First-principles data

Within r2SCAN meta-GGA, the APB on (110) in C1 Si1 [F-43m] (laterally shifted from the ideal geometry, 3% out-of-plane tension, constant-stress work term included) (remark: not checked against measurements) is found to have a fault energy per unit area of 2121 mJ/m².